Calculated properties

## WC [P-6m2], freestanding 1.17 nm (11-20) film, 8-layer slab at 300 K, current in the [1-100] direction
DFT-r2SCAN results
remark: not checked against measurements; magnetic here, unlike the bulk, perhaps spuriously; functionals differ widely on its moments
G_ball/W: 4.22 G₀/nm
area-specific ballistic conductance G_bal/A: 0.280 ×10¹⁵ S/m²
Sharvin conductance per unit area relative to the bulk value: 1.06
(σ/τ)/(σ/τ)_bulk at equal constant τ: 0.796
majority-spin fraction of the ballistic conductance: 56 %

## Cl solute atom in the Σ9 (221)/[1-10] symmetric tilt GB of face-centred cubic Ir, X_Ir substitutional at the GB, distance to GB plane 1.6 Å, one X atom per 0.89 nm²
DFT-r2SCAN results
remark: this method missed its lab check
segregation energy ΔE_seg from a bulk Ir substitutional site (negative if bound): -1.36 eV

## SiH3I(s), molecular crystal, space group P21/c, Z = 4 in the primitive cell
r²SCAN+rVV10//rev-vdW-DF2 results
remark: the same calculation in rev-vdW-DF2 missed its lab check on differences between like compounds
static sublimation energy without vibrational contributions: 44.4 kJ/mol
enthalpy of sublimation at 298 K: 39.7 kJ/mol

## the gas-phase dissociative electron attachment e⁻ + Ru(PF3)3 → Ru(PF3)2 + PF3⁻
B2GP-PLYP-D3(BJ)//ωB97X-D3(BJ) results
remark: not checked against measurements; a ground state's spin is unsure
thermochemical threshold at 0 K: 2.39 eV

## an isolated pair of neutral Sr and Hg atoms, lowest electronic state found, relative to the separate atoms
scalar-relativistic CCSD(T) results
remark: not checked against measurements
interatomic potential at 2.8 Å: 0.718 eV
interatomic potential at 3 Å: 0.357 eV
interatomic potential at 3.25 Å: 0.125 eV
interatomic potential at 3.5 Å: 0.020 eV

## P42/nmc-phase HfO2 whose cation sites are 3.12% Nb and whose anion sites are 1.56% N, σ = 0, single SQS configuration, Hf31NbO63N
r²SCAN+rVV10 results
CN_eff(Nb): 4.4
mean bond length around Nb: 1.951 Å
CN_eff(Hf): 6.6
mean bond length around Hf: 2.139 Å
CN_eff(O): 3.3
mean bond length around O: 2.135 Å

## wurtzite AlN [P63mc], Mg on Al's site, charge -1, atom: N with 3 Al at 1.84 to 1.85 Å and 1 Mg at 2.02 Å, 2.0 Å from the defect
PBEsol ΔSCF on r²SCAN geometries results
remark: such values missed their lab check
N 1s core-level shift relative to the perfect crystal: -1.14 eV

## 4H-SiC [P63mc], Ni on Si's site, 4H polytype, charge 0, spin 1, on the hexagonal site of Si, about Cs symmetry, nucleus: C with 3 Si at 1.86 Å and 1 Ni at 1.97 Å, 1.97 Å from the atom with the most spin
DD-PBE0 on HSE06 geometries results
A_iso(¹³C): 30.1 MHz
axial component b of the carbon-13 hyperfine tensor (A∥ = a + 2b): 10.3 MHz
Voronoi spin population of the atom: 0.232 electrons

## gas-phase dissociative electron attachment e⁻ + ZrCl4(OMe2) → ZrCl3(OMe2)⁻ + Cl
B2GP-PLYP-D3(BJ)//ωB97X-D3(BJ) results
remark: not checked against measurements; a ground state's spin is unsure
thermochemical threshold at 0 K: 4.09 eV

## vanadium on Mo's site beside an adatom of H in free-standing monolayer 2H-MoSe2
dielectric-dependent range-separated hybrid r²SCAN results
remark: the same atoms are lower as another defect; such values missed their lab check
(+1/0) defect level above the top of the valence band: 0.11 eV
(+1/0) defect level below the bottom of the conduction band: 2.33 eV
ε(+1/0) − E_vac: -5.88 eV
(0/-1) defect level above the top of the valence band: 1.99 eV
(0/-1) defect level below the bottom of the conduction band: 0.44 eV
ε(0/-1) − E_vac: -3.99 eV

## neodymium-doped wurtzite AlN (16.7% of cation sites), σ = 0, single SQS configuration, Al40Nd8N48
DFT-PBEsol results
remark: the same calculation in r2SCAN+rVV10 missed its lab check
thickness-extensional coupling factor squared, k_t²: 6.3 %

## formation of the MoClBr3⁺/Cl⁻ ion pair in electron collisions with free MoCl2Br3 molecules
B2GP-PLYP-D3(BJ)//ωB97X-D3(BJ) results
remark: not checked against measurements
thermochemical threshold at 0 K: 6.74 eV

## amorphous In-Zn oxide (In:Zn = 5:1), In atom (bonded to 6 O; 2.69 Å from the defect) at an O vacancy holding one H (charge +1; as H on metal; the missing O was bonded to 4 In; nearest metals In at 2.2 Å, In at 2.3 Å, In at 2.5 Å, In at 2.7 Å and Zn at 2.9 Å)
LAK on r²SCAN geometries results
remark: such values missed their lab check, which had only other elements; a learned potential made the glass; the sign means little, as η is near 1
¹¹⁵In NMR quadrupolar coupling parameter C_Q: 119 MHz

## the gas-phase ion-pair formation e⁻ + OsOCl → OsO⁺ + Cl⁻ + e⁻
PBE0-D3(BJ)//ωB97X-D3(BJ) results
remark: not checked against measurements; a ground state's spin is unsure
thermochemical threshold at 0 K: 9.83 eV

## N on O's site in amorphous InGaZnO4, at an O site originally bonded to Ga at 1.88 Å, Zn at 2.06 Å, Ga at 2.15 Å, In at 2.18 Å
DFT-HSE06 results
remark: a learned potential made the glass; not checked against measurements, and a related check on crystals missed; the RPA puts such levels lower in energy; one site in one model; may include the glass's own relaxation; includes a lasting rearrangement of the glass
(+1/-1) defect level below the bottom of the conduction band: 1.01 eV

## slab model of the orthorhombic Pca21 ZrO2 (111) surface (free-standing, 5 cation layers), polarization along c, H2O adsorbed on both sides, 3 per side per 46 Å² surface cell
r²SCAN+rVV10 results
remark: not checked against measurements
effective CN in cation plane 1, counted from the surface toward which the polarization points: 6.2
effective CN in cation plane 2, counted from the surface toward which the polarization points: 6.4
effective CN in cation plane 3, counted from the surface toward which the polarization points: 6.5
effective CN in cation plane 4, counted from the surface toward which the polarization points: 6.5
effective CN in cation plane 5, counted from the surface toward which the polarization points: 6.5